Computed values

## AcN (Fm-3m)
HSE06 results
theoretical bandgap energy: 0.5 eV

## NbSnSb (Fmmm), (010) surface, another cut
r2SCAN+rVV10 results
surface energy γ: 1.3 J/m²

## Tl$_{2}$Cu$_{2}$GeS$_{4}$ (P2/c)
HSE06+D3 results
theoretical bandgap energy: 1.4 eV

## Pt on Rh(111) at +2% strain and 100 °C
VASP (RPBE) results
d-band center ε$_{d}$: -2.25 eV
minimum exchange energy with the second layer: 0.29 eV
atop M–CO stretch frequency: 472 1/cm
desorption temperature T$_{des}$: 321 K
CO* coverage: 0.25 ML